RhSr2NaO6 [P2_1, #4] by r2SCAN → net moment 0.00 μB per atom
Mn3ReO6 [P21/c] by r2SCAN+U → net moment 0.00 μB per atom
Sc2Ba3O5Br2 [I4/mmm, #139] by HSE06+D3 → net moment 0.00 μB per atom
RhMn2O6 [C2/m, #12] by r2SCAN+U → net moment 0.56 μB per atom
CoBa2SbO6 [C2/m, #12] by r2SCAN → net moment 0.00 μB per atom
TaHfSi3Cl [Cmcm, #63] by r2SCAN+rVV10 → net moment 0.00 μB per atom
Os3Ir2Cu3 [R3m] by r2SCAN → net moment 0.00 μB per atom
ZrIBr2 [Pmmn] by r2SCAN+rVV10 → net moment 0.00 μB per atom
NiRbF4 [P4/mmm, #123] by r2SCAN+U (remark: the magnetic order is undecided) → net moment 0.00 μB per atom
NbNiB [Pnma] by PBE → net moment 0.00 μB per atom
Th2Nd2Si3S [P4/mmm, #123] by r2SCAN+rVV10 (remark: 4f moments left out) → net moment 0.00 μB per atom
HfCuRbS3 [Cmcm, #63] by PBE → net moment 0.00 μB per atom
LaAsTe [Pnma, #62] by PBE → net moment 0.00 μB per atom
SnCs2I2Br4 [P4_2/mnm, #136] by r2SCAN+rVV10 → net moment 0.00 μB per atom
Ba2BiTaO6 [R-3] by r2SCANh → net moment 0.00 μB per atom
potassium pentavanadate [P31m, #157] by r2SCAN+rVV10 → net moment 0.00 μB per atom
GaNi2OF5 [I4_1md, #109] by r2SCAN → net moment 0.00 μB per atom
Al2Ba3O5Cl2 [I4/mmm, #139] by r2SCAN → net moment 0.00 μB per atom
FeZn2O3 [Cmc2_1, #36] by r2SCAN+U → net moment 0.00 μB per atom
Os2Fe3Ta5Sb5 [Imm2, #44] by PBE → net moment 0.00 μB per atom
Mn2Ba2GeAs3 [Pm, #6] by r2SCAN → net moment 0.00 μB per atom
Mo3W2S10 [Cm, #8] by r2SCAN+rVV10 → net moment 0.00 μB per atom
CuHS [P21/m] by r2SCAN → net moment 0.00 μB per atom
Tl3SbS3 [R3m, #160] by r2SCAN+rVV10 → net moment 0.00 μB per atom
GaZn3Ba2 [P6/mmm, #191] by r2SCAN → net moment 0.00 μB per atom
MoO2Cl2 [P4/mbm] by PBE → net moment 0.00 μB per atom
Ti2MgB2N2 [R-3m, #166] by PBE → net moment 0.00 μB per atom
PbCs2Se2 [C2/c, #15] by PBE → net moment 0.00 μB per atom
LuYAl2O6 [Pmn21] by PBE → net moment 0.00 μB per atom
InPt4Sc2Lu [R3m, #160] by r2SCAN → net moment 0.00 μB per atom
MgWN2 [P63/mmc] by r2SCANh → net moment 0.00 μB per atom
ThNiSe3 [Pnma, #62] by r2SCAN → net moment 0.00 μB per atom